First-principles data

Calculations on a Zn atom (neighbours O at 2.00, 2.02, 2.05 and 2.11 Å; H at 1.72 Å; nearest metal In at 2.81 Å; 1.72 Å from the defect) at interstitial H (charge -1; as H on metal; nearest metals Zn at 1.7 Å, In at 1.8 Å, Zn at 2.8 Å, Ga at 3.1 Å and In at 3.2 Å) in amorphous In-Ga-Zn oxide (In:Ga:Zn = 3:1:1) with r2SCAN meta-GGA (remark: not checked against measurements; a learned potential made the glass; usually not the lowest form at this charge; without the cell's charged background, about 0.2 eV higher per unit of positive charge; with the core hole its sign may differ) yield an initial-state ΔBE(Zn 1s) vs. the Zn mean in the defect-free film of 0.31 eV and an initial-state Zn 1s core-level binding energy shift relative to the same atom in the defect-free structure of 0.37 eV.

Calculations on a Zn atom (bonded to 4 O; 3.90 Å from the defect) at interstitial H (charge -1; as H on metal; nearest metals Zn at 1.7 Å, Zn at 1.7 Å, Zn at 2.6 Å, In at 2.6 Å and In at 3.3 Å) in amorphous In-Zn-O with In:Zn = 1:5 with r2SCAN meta-GGA (remark: not checked against measurements; a learned potential made the glass; usually not the lowest form at this charge; without the cell's charged background, about 0.2 eV higher per unit of positive charge; with the core hole its sign may differ) yield an initial-state ΔBE(Zn 1s) vs. the Zn mean in the defect-free film of 0.38 eV and an initial-state Zn 1s core-level binding energy shift relative to the same atom in the defect-free structure of 0.23 eV.

With r2SCAN meta-GGA, we obtain for a Zn atom (bonded to 4 O; 3.50 Å from the defect) at interstitial H (charge -1; as a hydroxyl; nearest metals Zn at 2.5 Å, Ga at 2.5 Å, Zn at 2.6 Å, Ga at 2.7 Å and Zn at 2.8 Å) in amorphous Ga-Zn-O with Ga:Zn = 1:2 (remark: not checked against measurements; a learned potential made the glass; it may ionize in a larger cell; metals trap two of the electrons, and in HSE06 such forms are almost never as stable as charge +1; without the cell's charged background, about 0.2 eV higher per unit of positive charge; with the core hole its sign may differ) an initial-state ΔBE(Zn 1s) vs. the Zn mean in the defect-free film of -0.50 eV and an initial-state Zn 1s core-level binding energy shift relative to the same atom in the defect-free structure of -0.10 eV.

Calculations on a Zn atom (neighbours O at 1.91, 2.00, 2.07 and 2.41 Å; H at 1.65 Å; nearest metal Zn at 2.86 Å; 1.65 Å from the defect) at an O vacancy with one H 3.7 Å away (charge -1; as H on metal; the missing O was bonded to 4 Zn; the metals nearest to the vacant site are Zn at 1.3 Å, Zn at 1.7 Å, Zn at 1.7 Å, Zn at 2.8 Å and In at 3.3 Å) in amorphous In-Zn-O with In:Zn = 1:3 with r2SCAN meta-GGA (remark: not checked against measurements; a learned potential made the glass; it may ionize in a larger cell; metals trap two of the electrons, and in HSE06 such forms are almost never as stable as charge +1; includes a lasting rearrangement of the glass; without the cell's charged background, about 0.2 eV higher per unit of positive charge; with the core hole its sign may differ) yield an initial-state ΔBE(Zn 1s) vs. the Zn mean in the defect-free film of 0.12 eV and an initial-state Zn 1s core-level binding energy shift relative to the same atom in the defect-free structure of 0.49 eV.

With r2SCAN meta-GGA, we obtain for a Zn atom (neighbours O at 1.85, 1.87 and 2.02 Å; nearest metal Zn at 2.75 Å; 2.18 Å from the defect) at an O vacancy (charge +2; the missing O was bonded to 3 Zn; nearest metals Zn at 2.1 Å, Zn at 2.2 Å, Zn at 2.8 Å, Zn at 2.8 Å and Zn at 3.2 Å) in amorphous In-Zn-O with In:Zn = 1:2 (remark: not checked against measurements; a learned potential made the glass; without the cell's charged background, about 0.2 eV higher per unit of positive charge; with the core hole its sign may differ) an initial-state ΔBE(Zn 1s) vs. the Zn mean in the defect-free film of 1.62 eV and an initial-state Zn 1s core-level binding energy shift relative to the same atom in the defect-free structure of 1.45 eV.

With r2SCAN meta-GGA, we obtain for a Zn atom (bonded to 4 O; 3.00 Å from the defect) at interstitial H (charge -1; as a hydroxyl; nearest metals Zn at 2.5 Å, Zn at 2.6 Å, Ga at 2.6 Å, Zn at 2.7 Å and Zn at 3.0 Å) in amorphous 5:1:6 indium-gallium-zinc oxide (remark: not checked against measurements; a learned potential made the glass; it may ionize in a larger cell; metals trap two of the electrons, and in HSE06 such forms are almost never as stable as charge +1; includes a lasting rearrangement of the glass; without the cell's charged background, about 0.2 eV higher per unit of positive charge; with the core hole its sign may differ) an initial-state ΔBE(Zn 1s) vs. the Zn mean in the defect-free film of -0.35 eV and an initial-state Zn 1s core-level binding energy shift relative to the same atom in the defect-free structure of 0.02 eV.

Calculations on a Zn atom (bonded to 4 O; 3.40 Å from the defect) at an O vacancy with one H 2.2 Å away (charge -1; as H on metal; the missing O was bonded to 1 In, 1 Ga and 2 Zn; the metals nearest to the vacant site are Zn at 1.4 Å, Ga at 1.5 Å, Zn at 2.0 Å, In at 2.4 Å and Zn at 3.4 Å) in amorphous In-Ga-Zn oxide (In:Ga:Zn = 4:2:3) with r2SCAN meta-GGA (remark: not checked against measurements; a learned potential made the glass; it may ionize in a larger cell; metals trap two of the electrons, and in HSE06 such forms are almost never as stable as charge +1; without the cell's charged background, about 0.2 eV higher per unit of positive charge; with the core hole its sign may differ) yield an initial-state ΔBE(Zn 1s) vs. the Zn mean in the defect-free film of -0.21 eV and an initial-state Zn 1s core-level binding energy shift relative to the same atom in the defect-free structure of 0.03 eV.

Calculations on a Zn atom (neighbours O at 1.89, 2.04 and 2.08 Å; H at 1.64 Å; nearest metal In at 2.79 Å; 1.64 Å from the defect) at interstitial H (charge -1; as H on metal; nearest metals Zn at 1.6 Å, In at 2.1 Å, In at 2.6 Å, In at 3.0 Å and In at 3.4 Å) in amorphous In-Ga-Zn oxide (In:Ga:Zn = 2:1:2) with r2SCAN meta-GGA (remark: not checked against measurements; a learned potential made the glass; usually not the lowest form at this charge; without the cell's charged background, about 0.2 eV higher per unit of positive charge; with the core hole its sign may differ) yield an initial-state ΔBE(Zn 1s) vs. the Zn mean in the defect-free film of 0.28 eV and an initial-state Zn 1s core-level binding energy shift relative to the same atom in the defect-free structure of -0.08 eV.

Calculations on a Zn atom (bonded to 4 O; to 5 O without the defect; 3.98 Å from the defect) at an O vacancy holding two H (charge 0; as two H on metals; the missing O was bonded to 1 Ga and 3 Zn; nearest metals Zn at 1.9 Å, Zn at 2.0 Å, Zn at 2.5 Å, Ga at 3.2 Å and Zn at 3.3 Å) in amorphous 2:1:3 indium-gallium-zinc oxide with r2SCAN meta-GGA (remark: not checked against measurements; a learned potential made the glass; with the core hole its sign may differ) yield an initial-state ΔBE(Zn 1s) vs. the Zn mean in the defect-free film of -0.10 eV and an initial-state Zn 1s core-level binding energy shift relative to the same atom in the defect-free structure of 0.14 eV.

With r2SCAN meta-GGA, we obtain for a Zn atom (with a share of the trapped electrons; neighbours O at 1.90, 2.03 and 2.11 Å; nearest metal Ga at 2.43 Å; 2.58 Å from the defect) at an O vacancy holding one H (charge -1; as H on metal; the missing O was bonded to 1 Ga and 3 Zn; nearest metals Zn at 1.7 Å, Zn at 1.9 Å, Ga at 2.2 Å, Zn at 2.6 Å and Ga at 3.2 Å) in amorphous Ga-Zn-O with Ga:Zn = 1:1 (remark: not checked against measurements; a learned potential made the glass; metals trap two of the electrons; without the cell's charged background, about 0.2 eV higher per unit of positive charge; with the core hole its sign may differ) an initial-state ΔBE(Zn 1s) vs. the Zn mean in the defect-free film of 0.76 eV and an initial-state Zn 1s core-level binding energy shift relative to the same atom in the defect-free structure of 0.71 eV.

With r2SCAN meta-GGA, we obtain for a Zn atom (bonded to 4 O; 3.48 Å from the defect) at interstitial H (charge +1; as a hydroxyl; nearest metals Ga at 2.4 Å, Ga at 2.4 Å, Ga at 2.8 Å, Ga at 3.0 Å and Ga at 3.1 Å) in amorphous Ga-Zn-O with Ga:Zn = 5:1 (remark: not checked against measurements; a learned potential made the glass; without the cell's charged background, about 0.2 eV higher per unit of positive charge; with the core hole its sign may differ) an initial-state ΔBE(Zn 1s) vs. the Zn mean in the defect-free film of 0.13 eV and an initial-state Zn 1s core-level binding energy shift relative to the same atom in the defect-free structure of 0.44 eV.

Calculations on a Zn atom (with a share of the trapped electrons; neighbours O at 1.97, 2.12 and 2.18 Å; nearest metal Zn at 2.46 Å; 1.78 Å from the defect) at an O vacancy holding one H (charge -1; as H on metal; the missing O was bonded to 4 Zn; nearest metals Zn at 1.6 Å, Zn at 1.8 Å, Zn at 2.1 Å, Zn at 2.3 Å and Zn at 3.1 Å) in amorphous Ga-Zn-O with Ga:Zn = 1:5 with r2SCAN meta-GGA (remark: not checked against measurements; a learned potential made the glass; it may ionize in a larger cell; metals trap two of the electrons, and in HSE06 such forms are almost never as stable as charge +1; without the cell's charged background, about 0.2 eV higher per unit of positive charge; with the core hole its sign may differ) yield an initial-state ΔBE(Zn 1s) vs. the Zn mean in the defect-free film of 0.87 eV and an initial-state Zn 1s core-level binding energy shift relative to the same atom in the defect-free structure of 0.46 eV.

With r2SCAN meta-GGA, we obtain for a Zn atom (bonded to 3 O; to 4 O without the defect; 1.66 Å from the defect) at an O vacancy (charge 0; the missing O was bonded to 4 Zn; nearest metals Zn at 1.6 Å, Zn at 1.7 Å, Zn at 1.8 Å, Zn at 1.8 Å and Ga at 3.5 Å) in amorphous In-Ga-Zn oxide (In:Ga:Zn = 1:1:4) (remark: not checked against measurements; a learned potential made the glass; with the core hole its sign may differ) an initial-state ΔBE(Zn 1s) vs. the Zn mean in the defect-free film of 1.11 eV and an initial-state Zn 1s core-level binding energy shift relative to the same atom in the defect-free structure of 1.08 eV.

With r2SCAN meta-GGA, we obtain for a Zn atom (bonded to 4 O; 3.73 Å from the defect) at an O vacancy holding one H (charge -1; as H on metal; the missing O was bonded to 3 In; nearest metals In at 1.8 Å, In at 2.0 Å, In at 3.0 Å, In at 3.5 Å and Zn at 3.5 Å) in amorphous In-Zn-O with In:Zn = 2:1 (remark: not checked against measurements; a learned potential made the glass; it may ionize in a larger cell; metals trap two of the electrons, and in HSE06 such forms are almost never as stable as charge +1; includes a lasting rearrangement of the glass; without the cell's charged background, about 0.2 eV higher per unit of positive charge; with the core hole its sign may differ) an initial-state ΔBE(Zn 1s) vs. the Zn mean in the defect-free film of -0.04 eV and an initial-state Zn 1s core-level binding energy shift relative to the same atom in the defect-free structure of -0.35 eV.

With r2SCAN meta-GGA, we obtain for a Zn atom (neighbours O at 1.91, 1.95 and 2.08 Å; H at 1.71 Å; nearest metal Zn at 2.58 Å; 1.71 Å from the defect) at an O vacancy holding two H (charge 0; as two H on metals; the missing O was bonded to 4 Zn; nearest metals Zn at 1.8 Å, Zn at 2.1 Å, Zn at 2.4 Å, Zn at 2.8 Å and Ga at 3.4 Å) in amorphous 1:3:6 indium-gallium-zinc oxide (remark: not checked against measurements; a learned potential made the glass; with the core hole its sign may differ) an initial-state ΔBE(Zn 1s) vs. the Zn mean in the defect-free film of 0.42 eV and an initial-state Zn 1s core-level binding energy shift relative to the same atom in the defect-free structure of 0.16 eV.

Calculations on a Zn atom (bonded to 3 O; to 4 O without the defect; 2.44 Å from the defect) at an O vacancy holding one H (charge +1; as H on metal; the missing O was bonded to 2 Ga and 1 Zn; nearest metals Ga at 2.1 Å, Zn at 2.4 Å, Ga at 2.5 Å, Ga at 2.6 Å and Zn at 3.2 Å) in amorphous Ga-Zn oxide (Ga:Zn = 2:1) with r2SCAN meta-GGA (remark: not checked against measurements; a learned potential made the glass; without the cell's charged background, about 0.2 eV higher per unit of positive charge; with the core hole its sign may differ) yield an initial-state ΔBE(Zn 1s) vs. the Zn mean in the defect-free film of 1.02 eV and an initial-state Zn 1s core-level binding energy shift relative to the same atom in the defect-free structure of 1.13 eV.